Simulation summary

r²SCAN predicts that La₂Pd₄Zn₃Sn (P4̄m2) has an intensity reflection coefficient at 450 nm of 44 %, an intensity reflection coefficient at 550 nm of 58 %, an intensity reflection coefficient at 633 nm of 64 % and an intensity reflection coefficient at 650 nm of 64 %.